chalcopyrite CdSiAs₂ (space group I-42d, no. 122), [110]–[001] shear strain: +3% | PBEsol+D3 | calculated E_gap: 0.7 eV; vs lab value: unstrained CdSiAs2 (chalcopyrite, I-42d): band gap 1.55 eV (at Γ)